Relaxed structures from a DFT study of Nb on Ga's site in GaAlSb2 (P-4m2)

They can include metastable forms and reference structures, such as a clean host or a free molecule. Learned potentials proposed many of the starting structures, and made any amorphous part.

A periodic cell (Al24Ga23NbSb48, charge +1, atomic moments summing to 0.7 μB), relaxed in r2SCAN+rVV10:
96
Lattice="8.6766 0 -12.2576 4.3383 13.0149 -6.1288 8.6766 4.3383 12.2576" pbc="T T T"
Sb 10.843 8.672 -13.775
Sb 10.855 13.015 -13.781
Sb 15.182 13.018 -13.778
Nb 8.671 0.005 -12.25
Ga 13.019 8.68 -12.261
Ga 13.018 13.013 -12.25
Sb 8.683 2.268 -10.732
Sb 8.682 6.537 -10.729
Sb 13.019 6.511 -10.742
Sb 13.019 10.844 -10.737
Sb 8.685 10.857 -10.738
Sb 17.343 15.185 -10.747
Al 10.876 2.176 -9.176
Al 10.856 6.518 -9.199
Al 10.854 10.85 -9.194
Al 15.187 10.847 -9.197
Sb 6.516 4.348 -7.657
Sb 10.851 4.351 -7.656
Sb 6.524 8.671 -7.662
Sb 10.852 8.683 -7.655
Sb 15.188 8.679 -7.657
Sb 6.583 13.023 -7.655
Sb 10.876 13.02 -7.66
Sb 15.192 13.014 -7.659
Ga 8.684 4.336 -6.132
Ga 13.025 4.341 -6.135
Ga 8.688 8.674 -6.133
Ga 13.024 8.682 -6.137
Ga 8.748 13.022 -6.099
Ga 13.033 13.017 -6.13
Ga 17.353 13.01 -6.134
Sb 4.346 2.167 -4.613
Sb 8.678 2.17 -4.611
Sb 4.344 6.478 -4.61
Sb 8.676 6.507 -4.614
Sb 13.008 6.509 -4.613
Sb 4.333 10.76 -4.605
Sb 8.686 10.838 -4.606
Sb 13.012 10.848 -4.615
Sb 17.347 10.845 -4.612
Sb 13.011 15.185 -4.612
Sb 17.341 15.174 -4.606
Al 6.512 2.174 -3.068
Al 10.843 2.168 -3.066
Al 6.512 6.508 -3.071
Al 10.841 6.513 -3.069
Al 15.183 6.533 -3.089
Al 6.533 10.849 -3.052
Al 10.853 10.847 -3.062
Al 15.177 10.859 -3.076
Al 15.172 15.188 -3.065
Al 19.493 15.18 -3.048
Sb 6.506 4.341 -1.531
Sb 10.81 4.341 -1.537
Sb 15.1 4.335 -1.533
Sb 2.18 4.355 -1.538
Sb 6.508 8.674 -1.528
Sb 10.847 8.678 -1.527
Sb 15.173 8.688 -1.537
Sb 10.849 13.018 -1.528
Sb 15.179 13.021 -1.527
Ga 4.345 4.348 -0.008
Ga 8.66 4.34 0.004
Ga 12.938 4.337 0.023
Ga 8.682 8.676 -0.006
Ga 13.012 8.682 -0.004
Ga 17.353 8.76 -0.046
Ga 8.686 13.01 -0.006
Ga 13.014 13.01 -0.005
Ga 17.342 13.031 -0.006
Sb 4.352 2.187 1.524
Sb 8.674 6.511 1.518
Sb 13.008 6.516 1.52
Sb 8.672 10.843 1.513
Sb 13.009 10.847 1.519
Sb 13.015 15.188 1.506
Al 15.18 10.845 3.049
Al 10.843 15.159 3.034
Al 15.182 15.165 3.041
Al 6.517 2.174 3.069
Al 6.509 6.514 3.059
Al 10.84 6.512 3.06
Al 15.159 6.51 3.077
Al 10.838 10.839 3.052
Sb 6.513 4.347 4.6
Sb 10.852 4.343 4.597
Sb 10.843 8.677 4.599
Sb 10.837 13.007 4.592
Ga 8.684 4.341 6.113
Ga 13.016 4.343 6.121
Ga 8.677 8.68 6.122
Ga 13.011 8.662 6.113
Ga 13.017 12.942 6.086
Sb 8.676 6.506 7.638
Al 10.845 6.535 9.167
Al 10.842 10.857 9.175

A periodic cell (Al12Ga11NbSb24, charge +2), relaxed in HSE06 with forces of up to 0.15 eV/Å left:
48
Lattice="-4.3383 -8.6766 -6.1288 4.3383 -8.6766 6.1288 -8.6766 4.3383 6.1288" pbc="T T T"
Nb -4.351 -8.652 -6.07
Al -6.539 -6.524 -3.05
Sb -2.19 -13.004 -1.532
Sb -6.487 -8.684 -1.525
Sb -2.177 -8.672 -1.517
Sb -6.52 -4.346 -1.543
Sb -2.191 -4.326 -1.527
Ga -4.338 -8.678 0.016
Ga -4.357 -4.356 0.003
Ga -8.638 -4.354 0.056
Sb 0.013 -15.083 1.525
Sb -4.338 -10.854 1.531
Sb -0.001 -10.82 1.536
Sb -8.67 -6.54 1.528
Sb -4.337 -6.51 1.52
Sb 0.008 -6.521 1.534
Sb -8.666 -2.158 1.518
Sb -4.345 -2.192 1.52
Sb -0.005 -2.23 1.506
Al -6.521 -10.818 3.039
Al -2.175 -10.852 3.064
Al -10.816 -6.489 3.076
Al -6.496 -6.505 3.057
Al -2.173 -6.499 3.054
Al -10.799 -2.173 3.082
Al -6.504 -2.188 3.062
Al -2.21 -2.17 3.085
Sb -6.529 -13.024 4.623
Sb -6.476 -8.677 4.583
Sb -2.168 -8.674 4.574
Sb 2.152 -8.674 4.627
Sb -6.506 -4.347 4.592
Sb -2.171 -4.345 4.591
Sb -6.48 -0.015 4.585
Ga -8.663 -8.585 6.044
Ga -8.663 -0.073 6.048
Ga -4.321 -8.677 6.122
Ga -8.664 -4.33 6.112
Ga -4.34 -4.342 6.11
Ga -0.016 -4.322 6.127
Ga -4.323 -0.013 6.122
Ga -0.073 -8.683 6.184
Sb -4.332 -6.506 7.633
Sb -4.336 -2.185 7.633
Sb -0.009 -6.485 7.65
Al -6.484 -6.536 9.163
Al -2.184 -6.549 9.172
Al -6.483 -2.128 9.173

A periodic cell (Al12Ga11NbSb24, charge +1, net moment 1 μB), relaxed in HSE06:
48
Lattice="-4.3383 -8.6766 -6.1288 4.3383 -8.6766 6.1288 -8.6766 4.3383 6.1288" pbc="T T T"
Nb -4.346 -8.664 -6.093
Al -6.525 -6.509 -3.056
Sb -2.177 -13.017 -1.542
Sb -6.482 -8.681 -1.539
Sb -2.171 -8.674 -1.544
Sb -6.491 -4.339 -1.536
Sb -2.161 -4.324 -1.546
Ga -8.657 -8.686 -0.012
Ga -4.326 -8.676 0
Ga -8.632 -4.346 0.02
Ga -4.323 -4.345 -0.01
Sb 0.01 -15.086 1.529
Sb -4.329 -10.849 1.519
Sb 0.002 -10.825 1.514
Sb -8.657 -6.526 1.515
Sb -4.326 -6.507 1.51
Sb 0.007 -6.524 1.512
Sb 0.011 -2.252 1.515
Sb -8.66 -2.162 1.511
Sb -4.334 -2.182 1.512
Al -6.507 -10.836 3.04
Al -6.489 -6.504 3.05
Al -2.164 -10.85 3.06
Al -10.814 -6.505 3.062
Al -2.164 -6.508 3.052
Al -10.807 -2.164 3.063
Al -6.496 -2.18 3.054
Al -2.186 -2.174 3.07
Sb -6.471 -13.021 4.61
Sb -6.492 -8.677 4.572
Sb -2.184 -8.678 4.582
Sb 2.119 -8.675 4.6
Sb -6.504 -4.342 4.584
Sb -2.17 -4.346 4.586
Sb -6.478 -0.011 4.577
Ga -4.34 -8.675 6.118
Ga -0.053 -8.683 6.145
Ga -8.669 -8.614 6.064
Ga -8.67 -4.335 6.105
Ga -4.339 -4.344 6.109
Ga -0.006 -4.33 6.12
Ga -8.656 -0.054 6.066
Sb -4.328 -6.506 7.636
Sb -0.002 -6.499 7.641
Sb -4.331 -2.183 7.633
Al -6.492 -6.519 9.158
Al -2.168 -6.527 9.175
Al -6.493 -2.151 9.165

A periodic cell (Al12Ga11NbSb24, net moment 2 μB), relaxed in HSE06:
48
Lattice="-4.3383 -8.6766 -6.1288 4.3383 -8.6766 6.1288 -8.6766 4.3383 6.1288" pbc="T T T"
Nb -4.34 -8.668 -6.1
Al -6.521 -6.49 -3.046
Sb -2.162 -8.67 -1.55
Sb -2.171 -13.03 -1.527
Sb -6.499 -8.675 -1.535
Sb -6.505 -4.33 -1.513
Sb -2.156 -4.314 -1.519
Ga -4.323 -8.667 -0.015
Ga -8.664 -4.334 0.012
Ga -4.327 -4.334 0.003
Sb -4.325 -10.835 1.503
Sb -0.006 -10.842 1.504
Sb -8.672 -6.515 1.521
Sb -4.334 -6.506 1.519
Sb -0.002 -6.513 1.509
Sb -8.677 -2.159 1.523
Sb -4.334 -2.168 1.524
Sb 0.008 -15.103 1.585
Sb 0 -2.244 1.578
Al -6.492 -10.842 3.037
Al -2.168 -10.852 3.06
Al -10.83 -6.525 3.078
Al -6.503 -6.509 3.06
Al -2.168 -6.51 3.061
Al -6.505 -2.17 3.058
Al -2.182 -2.189 3.09
Al -10.824 -2.138 3.083
Sb -6.458 -13.013 4.56
Sb -6.513 -8.684 4.582
Sb -2.188 -8.683 4.59
Sb 2.119 -8.684 4.559
Sb -2.191 -4.356 4.613
Sb -6.511 -4.339 4.591
Sb -6.498 -0.001 4.587
Ga -8.681 -8.663 6.108
Ga -4.352 -8.676 6.12
Ga -0.024 -8.684 6.118
Ga -4.354 -4.351 6.139
Ga -8.681 -4.336 6.119
Ga -0.006 -4.339 6.126
Ga -8.665 -0.013 6.113
Ga -4.333 -0.004 6.123
Sb 0.005 -6.517 7.638
Sb -4.341 -2.173 7.647
Sb -4.342 -6.519 7.656
Al -6.521 -6.519 9.17
Al -2.157 -6.515 9.175
Al -6.517 -2.164 9.174

A periodic cell (Al12Ga11NbSb24, charge -1, net moment 3 μB), relaxed in HSE06:
48
Lattice="-4.3383 -8.6766 -6.1288 4.3383 -8.6766 6.1288 -8.6766 4.3383 6.1288" pbc="T T T"
Al -2.185 -10.878 -3.036
Al -6.541 -6.466 -3.018
Al -2.18 -6.449 -3.029
Sb -2.155 -8.663 -1.559
Sb -2.158 -13.051 -1.526
Sb -6.507 -8.665 -1.532
Sb -6.517 -4.302 -1.488
Sb -2.15 -4.296 -1.5
Ga -0.009 -13.061 0.025
Ga -4.316 -8.656 -0.029
Ga -0.012 -8.676 -0.002
Nb -12.884 -4.323 0.008
Ga -8.694 -4.319 0.003
Ga -4.328 -4.319 0.013
Ga 0.008 -4.298 0.034
Sb -0.001 -10.856 1.495
Sb -4.314 -10.828 1.476
Sb -8.701 -6.506 1.525
Sb -4.346 -6.503 1.521
Sb -0.003 -6.505 1.503
Sb -8.708 -2.153 1.53
Sb -4.338 -2.156 1.532
Sb -0.034 -15.149 1.64
Sb -0.038 -2.192 1.621
Al -6.482 -10.827 2.996
Al 2.15 -10.841 3.05
Al -2.166 -10.846 3.054
Al -6.524 -6.516 3.061
Al -2.172 -6.519 3.059
Al 2.154 -6.537 3.055
Al -6.522 -2.157 3.055
Al -2.196 -2.195 3.115
Sb -6.394 -13.016 4.436
Sb -6.53 -8.696 4.584
Sb -2.17 -8.686 4.592
Sb 2.21 -8.697 4.577
Sb -2.203 -4.374 4.623
Sb -6.52 -4.335 4.587
Sb -6.518 0.011 4.592
Ga -4.352 -8.684 6.103
Ga 0.045 -8.7 6.071
Ga -4.365 -4.367 6.144
Ga 0 -4.356 6.121
Ga -4.343 0.002 6.121
Sb 0.025 -6.545 7.612
Sb -4.354 -2.173 7.637
Sb -4.354 -6.538 7.654
Al -2.14 -6.534 9.131

A periodic cell (Al12Ga11NbSb24, charge -2, net moment 2 μB), relaxed in HSE06:
48
Lattice="-4.3383 -8.6766 -6.1288 4.3383 -8.6766 6.1288 -8.6766 4.3383 6.1288" pbc="T T T"
Al -2.227 -10.861 -3.115
Al -2.219 -6.465 -3.105
Al -6.549 -6.366 -2.99
Sb -2.226 -13.036 -1.595
Sb -6.515 -8.671 -1.611
Sb -2.217 -8.668 -1.595
Sb -2.214 -4.298 -1.575
Sb -6.53 -4.234 -1.46
Ga -0.061 -13.03 -0.067
Ga -4.378 -8.672 -0.028
Ga -0.051 -8.681 -0.04
Ga -8.743 -4.303 -0.012
Ga -4.342 -4.3 0.026
Ga -0.051 -4.324 -0.048
Ga -2.854 -0.005 0.867
Sb -4.342 -10.85 1.499
Sb -0.09 -10.87 1.451
Sb -8.717 -6.508 1.483
Sb -4.344 -6.504 1.513
Sb -0.088 -6.497 1.457
Sb -0.1 -2.213 1.544
Sb -8.731 -2.118 1.483
Sb -0.092 -15.12 1.555
Sb -4.322 -2.169 1.563
Al -6.525 -10.869 3.022
Al -6.542 -6.514 3.023
Al -6.54 -2.151 3.018
Al -2.205 -10.731 3.113
Al -2.204 -6.646 3.124
Al -2.211 -2.303 3.146
Sb 1.841 -8.671 4.304
Sb -6.587 -13.018 4.584
Sb -6.547 -8.69 4.55
Sb -2.199 -4.45 4.649
Sb -6.549 -4.335 4.557
Sb -6.538 0.007 4.566
Sb -1.93 -8.695 4.763
Ga -4.279 -8.689 5.952
Nb 4.015 -8.662 6.057
Ga -4.39 -4.385 6.125
Ga -0.01 -4.381 6.143
Ga -4.333 0.002 6.066
Sb -4.368 -6.581 7.599
Sb -4.357 -2.165 7.587
Sb 0.02 -6.52 7.675
Al -6.561 -6.53 9.062
Al -6.559 -2.141 9.057
Al -2.184 -6.498 9.154

A periodic cell (Al12Ga11NbSb24, charge -4), relaxed in HSE06:
48
Lattice="-4.3383 -8.6766 -6.1288 4.3383 -8.6766 6.1288 -8.6766 4.3383 6.1288" pbc="T T T"
Al -2.367 -10.81 -3.239
Al -2.368 -6.54 -3.228
Al -6.413 -6.385 -3.069
Sb -2.204 -12.959 -1.651
Sb -6.527 -8.655 -1.612
Sb -2.2 -8.677 -1.61
Sb -2.247 -4.404 -1.604
Sb -6.572 -4.253 -1.508
Ga -8.884 -4.307 -0.119
Ga -0.106 -12.912 0.043
Ga -4.362 -8.671 -0.045
Ga -4.376 -4.294 0.015
Ga -0.095 -8.7 0.125
Ga -0.141 -4.457 0.079
Sb -0.149 -15.3 1.236
Sb -0.174 -2.06 1.247
Sb -4.242 -10.853 1.481
Sb -8.757 -6.475 1.457
Sb -4.332 -6.503 1.521
Sb -8.779 -2.163 1.477
Sb 0.222 -10.857 1.658
Sb 0.192 -6.537 1.66
Sb -4.37 -2.222 1.67
Al -6.444 -10.888 2.978
Al -2.059 -10.76 3.039
Al -6.558 -6.509 3.022
Al -2.101 -6.633 3.057
Al -2.111 -2.267 3.08
Al -6.62 -2.164 3.076
Sb 1.186 -8.679 3.978
Sb -6.609 -8.701 4.54
Sb -6.837 -12.981 4.577
Sb -2.165 -4.43 4.601
Sb -6.611 -4.349 4.604
Sb -6.641 0.041 4.571
Sb -2.035 -8.705 4.734
Nb 3.355 -8.681 5.466
Ga -4.358 -8.71 5.979
Ga -4.394 0.041 6.027
Ga -4.371 -4.353 6.1
Ga 0.035 -4.382 6.107
Ga 1.13 -8.682 6.828
Sb -4.339 -6.564 7.568
Sb -4.288 -2.126 7.558
Sb 0.035 -6.447 7.761
Al -2.198 -6.438 9.158
Al -5.599 -6.389 9.914
Al -5.558 -2.304 9.916

A periodic cell (Al12Ga11NbSb24, charge -3, net moment 3 μB), relaxed in HSE06:
48
Lattice="-4.3383 -8.6766 -6.1288 4.3383 -8.6766 6.1288 -8.6766 4.3383 6.1288" pbc="T T T"
Al -2.226 -10.875 -3.097
Al -2.228 -6.454 -3.092
Al -6.509 -6.364 -3.03
Sb -2.209 -13.068 -1.599
Sb -6.513 -8.66 -1.614
Sb -2.2 -8.669 -1.593
Sb -2.199 -4.272 -1.576
Sb -6.533 -4.241 -1.469
Ga -0.069 -13.084 -0.036
Ga -4.365 -8.673 -0.03
Ga -0.053 -8.688 -0.014
Ga -8.779 -4.298 -0.046
Ga -4.338 -4.298 0.016
Ga -0.055 -4.269 -0.014
Ga -2.912 -0.009 0.89
Sb -0.076 -10.902 1.442
Sb -0.069 -6.47 1.437
Sb -0.045 -15.219 1.52
Sb -4.322 -10.853 1.497
Sb -8.72 -6.496 1.482
Sb -4.327 -6.499 1.513
Sb -8.743 -2.123 1.484
Sb -0.044 -2.119 1.517
Sb -4.343 -2.195 1.592
Al -6.508 -10.894 3.022
Al -6.538 -6.525 3.02
Al -6.562 -2.154 3.035
Al -2.179 -10.729 3.115
Al -2.172 -6.651 3.12
Al -2.168 -2.282 3.107
Sb 1.578 -8.669 4.242
Sb -6.571 -8.705 4.547
Sb -6.667 -12.997 4.625
Sb -2.186 -4.438 4.625
Sb -6.555 -4.345 4.565
Sb -6.551 0.025 4.564
Sb -1.938 -8.695 4.785
Ga -4.301 -8.691 5.946
Nb 3.847 -8.669 5.931
Ga -4.375 -4.384 6.115
Ga 0.001 -4.384 6.135
Ga -4.34 0.012 6.061
Sb -4.36 -6.577 7.598
Sb -4.341 -2.165 7.581
Sb 0.002 -6.498 7.701
Al -6.549 -6.499 9.072
Al -6.539 -2.176 9.062
Al -2.195 -6.449 9.179

A periodic cell (Al12Ga11NbSb24, charge -1, net moment 1 μB), relaxed in HSE06:
48
Lattice="-4.3383 -8.6766 -6.1288 4.3383 -8.6766 6.1288 -8.6766 4.3383 6.1288" pbc="T T T"
Al -2.161 -10.865 -3.036
Al -6.507 -6.49 -3.042
Al -2.15 -6.471 -3.034
Sb -2.152 -13.038 -1.527
Sb -6.504 -8.673 -1.526
Sb -2.153 -8.666 -1.546
Sb -6.497 -4.324 -1.511
Sb -2.128 -4.307 -1.521
Ga -0.008 -13.07 0.041
Ga -4.318 -8.661 -0.017
Ga -0.01 -8.676 0.008
Ga -8.674 -4.331 -0.01
Ga -4.308 -4.329 -0.004
Ga 0.016 -4.289 0.042
Sb -0.011 -10.857 1.486
Sb -4.321 -10.831 1.496
Sb -8.683 -6.509 1.523
Sb -4.341 -6.501 1.524
Sb -0.009 -6.501 1.491
Sb -8.684 -2.161 1.522
Sb -4.332 -2.168 1.531
Sb 0.013 -15.21 1.602
Sb 0.007 -2.142 1.589
Al 2.139 -10.864 3.032
Al -6.485 -10.837 3.033
Al 2.139 -6.501 3.041
Al -2.161 -10.847 3.06
Al -6.516 -6.515 3.067
Al -2.164 -6.516 3.06
Al -6.511 -2.163 3.061
Al -2.167 -2.183 3.09
Sb -6.458 -13.014 4.528
Sb 2.109 -8.689 4.519
Sb -6.535 -8.689 4.589
Sb -2.191 -8.683 4.599
Sb -2.191 -4.357 4.61
Sb -6.518 -4.337 4.594
Sb -6.51 0.004 4.594
Ga -4.364 -8.676 6.117
Ga -0.005 -8.69 6.105
Ga -4.354 -4.353 6.141
Ga 0.005 -4.342 6.117
Ga -4.339 -0.004 6.128
Sb 0.017 -6.524 7.631
Sb -4.344 -6.523 7.66
Sb -4.347 -2.173 7.652
Al -2.143 -6.519 9.168
Nb -4.349 -4.331 12.221

A periodic cell (Al12Ga11NbSb24, charge -1, net moment 3 μB), relaxed in HSE06:
48
Lattice="-4.3383 -8.6766 -6.1288 4.3383 -8.6766 6.1288 -8.6766 4.3383 6.1288" pbc="T T T"
Al -2.164 -10.877 -3.024
Al -6.527 -6.474 -3.019
Al -2.158 -6.455 -3.021
Sb -2.151 -8.664 -1.551
Sb -2.161 -13.059 -1.53
Sb -6.503 -8.669 -1.528
Sb -6.52 -4.306 -1.493
Sb -2.154 -4.29 -1.507
Ga -0.013 -13.064 0.017
Ga -4.314 -8.656 -0.021
Ga -0.005 -8.677 -0.001
Nb -12.952 -4.333 0.022
Ga -8.704 -4.321 -0.005
Ga -4.329 -4.321 0.011
Ga 0.007 -4.293 0.021
Sb -0.01 -10.862 1.487
Sb -4.317 -10.831 1.482
Sb -8.693 -6.503 1.525
Sb -4.341 -6.501 1.524
Sb -0.016 -6.497 1.49
Sb -8.693 -2.158 1.533
Sb -4.327 -2.153 1.526
Sb -0.015 -2.214 1.643
Sb -0.009 -15.136 1.652
Al -6.483 -10.834 3.005
Al 2.142 -10.846 3.029
Al 2.141 -6.525 3.032
Al -2.167 -10.848 3.055
Al -6.519 -6.514 3.063
Al -2.17 -6.514 3.062
Al -6.507 -2.158 3.055
Al -2.188 -2.194 3.114
Sb -6.433 -13.016 4.459
Sb 2.173 -8.692 4.53
Sb -6.528 -8.695 4.585
Sb -2.178 -8.686 4.589
Sb -2.198 -4.37 4.625
Sb -6.514 -4.335 4.588
Sb -6.51 0.014 4.587
Ga -4.354 -8.685 6.11
Ga 0.034 -8.694 6.071
Ga -4.36 -4.362 6.146
Ga 0.002 -4.354 6.124
Ga -4.34 0.002 6.125
Sb 0.033 -6.542 7.619
Sb -4.351 -2.171 7.642
Sb -4.35 -6.536 7.652
Al -2.136 -6.524 9.133

A periodic cell (Al12Ga11NbSb24, charge +2), relaxed in DD-RSH-CAM:
48
Lattice="-4.3383 -8.6766 -6.1288 4.3383 -8.6766 6.1288 -8.6766 4.3383 6.1288" pbc="T T T"
Nb -4.353 -8.652 -6.061
Al -6.54 -6.524 -3.047
Sb -6.518 -4.344 -1.552
Sb -2.192 -13.005 -1.536
Sb -6.489 -8.686 -1.532
Sb -2.176 -8.671 -1.523
Sb -2.196 -4.325 -1.531
Ga -4.339 -8.678 0.015
Ga -4.36 -4.359 0.007
Ga -8.638 -4.356 0.053
Sb 0.011 -15.073 1.536
Sb -4.338 -10.852 1.537
Sb -0.004 -10.82 1.547
Sb -8.673 -6.539 1.535
Sb -4.335 -6.514 1.528
Sb 0.004 -6.523 1.543
Sb -8.664 -2.161 1.524
Sb -4.345 -2.19 1.524
Sb -0.006 -2.238 1.515
Al -6.518 -10.817 3.038
Al -2.178 -10.852 3.064
Al -10.817 -6.49 3.078
Al -6.497 -6.504 3.055
Al -2.173 -6.497 3.055
Al -10.797 -2.171 3.083
Al -6.503 -2.189 3.062
Al -2.213 -2.171 3.085
Sb -6.531 -13.025 4.612
Sb -6.469 -8.674 4.575
Sb -2.166 -8.674 4.562
Sb 2.151 -8.673 4.617
Sb -6.507 -4.349 4.586
Sb -2.167 -4.344 4.585
Sb -6.476 -0.014 4.576
Ga -8.66 -8.579 6.04
Ga -8.662 -0.078 6.045
Ga -4.315 -8.678 6.123
Ga -8.664 -4.332 6.113
Ga -4.339 -4.34 6.107
Ga -0.016 -4.322 6.129
Ga -4.323 -0.014 6.124
Ga -0.074 -8.681 6.183
Sb -4.333 -6.503 7.636
Sb -4.335 -2.186 7.642
Sb -0.006 -6.485 7.658
Al -6.485 -6.537 9.161
Al -2.183 -6.55 9.166
Al -6.485 -2.125 9.171

A periodic cell (Al12Ga11NbSb24, charge +1, net moment 1 μB), relaxed in DD-RSH-CAM with forces of up to 0.15 eV/Å left:
48
Lattice="-4.3383 -8.6766 -6.1288 4.3383 -8.6766 6.1288 -8.6766 4.3383 6.1288" pbc="T T T"
Nb -4.347 -8.662 -6.088
Al -6.522 -6.51 -3.059
Sb -2.171 -8.674 -1.551
Sb -2.162 -4.324 -1.553
Sb -2.178 -13.017 -1.55
Sb -6.482 -8.681 -1.546
Sb -6.493 -4.34 -1.543
Ga -8.656 -8.687 -0.011
Ga -4.326 -8.677 0
Ga -8.637 -4.346 0.018
Ga -4.323 -4.346 -0.011
Sb 0.009 -15.093 1.528
Sb -4.33 -10.849 1.526
Sb 0.002 -10.827 1.521
Sb -8.659 -6.526 1.521
Sb -4.326 -6.507 1.516
Sb 0.008 -6.522 1.519
Sb -8.66 -2.163 1.517
Sb -4.333 -2.181 1.517
Sb 0.01 -2.242 1.513
Al -6.508 -10.84 3.044
Al -6.49 -6.505 3.049
Al -2.165 -10.851 3.06
Al -10.818 -6.504 3.059
Al -2.164 -6.508 3.052
Al -10.809 -2.165 3.061
Al -6.495 -2.18 3.053
Al -2.184 -2.172 3.067
Sb -6.486 -13.021 4.613
Sb -6.49 -8.678 4.566
Sb -2.183 -8.678 4.576
Sb 2.132 -8.676 4.602
Sb -6.505 -4.342 4.578
Sb -2.169 -4.345 4.579
Sb -6.476 -0.01 4.57
Ga -4.339 -8.675 6.119
Ga -0.048 -8.682 6.144
Ga -8.669 -8.617 6.062
Ga -8.671 -4.335 6.105
Ga -4.338 -4.344 6.108
Ga -0.006 -4.33 6.12
Ga -8.655 -0.051 6.066
Sb -4.327 -6.505 7.642
Sb -0.002 -6.499 7.648
Sb -4.331 -2.184 7.64
Al -6.491 -6.517 9.16
Al -2.169 -6.524 9.177
Al -6.492 -2.154 9.168

A periodic cell (Al12Ga11NbSb24, net moment 2 μB), relaxed in DD-RSH-CAM with forces of up to 0.13 eV/Å left:
48
Lattice="-4.3383 -8.6766 -6.1288 4.3383 -8.6766 6.1288 -8.6766 4.3383 6.1288" pbc="T T T"
Nb -4.339 -8.668 -6.098
Al -6.52 -6.491 -3.047
Sb -2.162 -8.67 -1.558
Sb -2.172 -13.03 -1.534
Sb -6.499 -8.675 -1.542
Sb -6.507 -4.33 -1.518
Sb -2.156 -4.314 -1.525
Ga -4.322 -8.666 -0.016
Ga -8.67 -4.334 0.011
Ga -4.327 -4.335 0.003
Sb -4.326 -10.835 1.509
Sb -0.006 -10.845 1.51
Sb -8.674 -6.515 1.527
Sb -4.334 -6.506 1.525
Sb -0.002 -6.511 1.514
Sb -8.678 -2.16 1.529
Sb -4.333 -2.168 1.529
Sb 0.007 -15.112 1.586
Sb 0 -2.234 1.579
Al -6.493 -10.844 3.039
Al -2.168 -10.853 3.06
Al -10.832 -6.524 3.077
Al -6.504 -6.509 3.06
Al -2.167 -6.51 3.062
Al -6.505 -2.169 3.058
Al -2.181 -2.189 3.088
Al -10.826 -2.138 3.082
Sb -6.471 -13.013 4.559
Sb -6.512 -8.685 4.576
Sb -2.186 -8.684 4.585
Sb 2.132 -8.684 4.559
Sb -2.191 -4.356 4.608
Sb -6.511 -4.339 4.585
Sb -6.497 0 4.58
Ga -8.68 -8.668 6.107
Ga -4.351 -8.676 6.121
Ga -0.018 -8.684 6.116
Ga -4.355 -4.351 6.14
Ga -8.681 -4.337 6.12
Ga -0.007 -4.339 6.126
Ga -8.664 -0.008 6.113
Ga -4.332 -0.005 6.123
Sb 0.005 -6.517 7.644
Sb -4.343 -6.519 7.663
Sb -4.341 -2.174 7.654
Al -6.52 -6.517 9.172
Al -2.158 -6.513 9.176
Al -6.516 -2.166 9.175

A periodic cell (Al12Ga11NbSb24, charge -1, net moment 3 μB), relaxed in DD-RSH-CAM with forces of up to 0.14 eV/Å left:
48
Lattice="-4.3383 -8.6766 -6.1288 4.3383 -8.6766 6.1288 -8.6766 4.3383 6.1288" pbc="T T T"
Al -2.188 -10.878 -3.037
Al -6.541 -6.464 -3.017
Al -2.183 -6.448 -3.03
Sb -2.154 -8.663 -1.567
Sb -2.158 -13.053 -1.533
Sb -6.505 -8.665 -1.539
Sb -6.522 -4.3 -1.491
Sb -2.15 -4.294 -1.505
Ga -0.008 -13.067 0.025
Ga -4.315 -8.654 -0.03
Ga -0.011 -8.676 -0.002
Nb -12.875 -4.323 0.01
Ga -8.702 -4.319 0.004
Ga -4.329 -4.32 0.013
Ga 0.009 -4.291 0.033
Sb -0.001 -10.859 1.499
Sb -4.315 -10.827 1.482
Sb -8.703 -6.506 1.531
Sb -4.346 -6.503 1.527
Sb -0.003 -6.502 1.507
Sb -8.71 -2.153 1.538
Sb -4.338 -2.155 1.537
Sb -0.036 -15.16 1.641
Sb -0.04 -2.181 1.624
Al -6.484 -10.827 2.996
Al -2.166 -10.846 3.054
Al 2.15 -10.839 3.052
Al -6.525 -6.516 3.061
Al -2.171 -6.519 3.058
Al 2.153 -6.54 3.057
Al -6.522 -2.156 3.054
Al -2.197 -2.195 3.115
Sb -6.403 -13.017 4.431
Sb -6.529 -8.696 4.578
Sb -2.166 -8.687 4.586
Sb 2.226 -8.697 4.579
Sb -2.204 -4.375 4.618
Sb -6.52 -4.335 4.58
Sb -6.517 0.012 4.586
Ga -4.349 -8.684 6.103
Ga 0.052 -8.701 6.07
Ga -4.366 -4.368 6.145
Ga 0 -4.356 6.122
Ga -4.341 0.002 6.121
Sb 0.026 -6.546 7.618
Sb -4.356 -2.173 7.644
Sb -4.356 -6.539 7.66
Al -2.142 -6.535 9.13

A periodic cell (Al12Ga11NbSb24, charge -2, net moment 2 μB), relaxed in DD-RSH-CAM with forces of up to 0.12 eV/Å left:
48
Lattice="-4.3383 -8.6766 -6.1288 4.3383 -8.6766 6.1288 -8.6766 4.3383 6.1288" pbc="T T T"
Al -2.232 -10.858 -3.119
Al -2.223 -6.466 -3.109
Al -6.554 -6.36 -2.992
Sb -2.228 -13.036 -1.604
Sb -6.512 -8.67 -1.626
Sb -2.215 -8.667 -1.6
Sb -2.215 -4.297 -1.583
Sb -6.533 -4.227 -1.464
Ga -0.062 -13.038 -0.068
Ga -4.378 -8.671 -0.029
Ga -0.05 -8.682 -0.035
Ga -8.748 -4.302 -0.011
Ga -4.343 -4.3 0.025
Ga -0.051 -4.318 -0.049
Ga -2.846 -0.006 0.876
Sb -4.339 -10.851 1.506
Sb -0.096 -10.875 1.458
Sb -8.72 -6.509 1.488
Sb -4.339 -6.503 1.521
Sb -0.094 -6.493 1.463
Sb -0.106 -2.197 1.541
Sb -8.733 -2.113 1.486
Sb -0.098 -15.136 1.554
Sb -4.331 -2.165 1.564
Al -6.524 -10.87 3.023
Al -6.542 -6.515 3.022
Al -6.545 -2.149 3.018
Al -2.205 -10.717 3.122
Al -2.203 -6.66 3.134
Al -2.215 -2.307 3.144
Sb 1.839 -8.67 4.307
Sb -6.543 -8.691 4.547
Sb -6.594 -13.018 4.581
Sb -2.201 -4.457 4.643
Sb -6.55 -4.335 4.551
Sb -6.536 0.009 4.561
Sb -1.885 -8.696 4.785
Ga -4.263 -8.689 5.941
Nb 4.025 -8.661 6.044
Ga -4.392 -4.386 6.127
Ga -0.011 -4.382 6.142
Ga -4.328 0.001 6.064
Sb -4.368 -6.587 7.602
Sb -4.356 -2.165 7.594
Sb 0.011 -6.526 7.675
Al -6.562 -6.527 9.062
Al -6.561 -2.143 9.056
Al -2.188 -6.497 9.154
